Computed values

* CoNiGe4 (R-3m, rhombohedral): r2SCAN calculated density 7.612 g/cm3, average nearest-neighbor distance 2.419 angstrom, a 3.977 angstrom, lattice parameter c 19.50 angstrom, mean bond length between the Co site and its 8 nearest neighbours 2.421 angstrom
* K3CoF6 (Fm-3m, cubic), under biaxial strain of +1.5% in the (001) plane: rSCAN magnetic moment per atom 0.40 μB/atom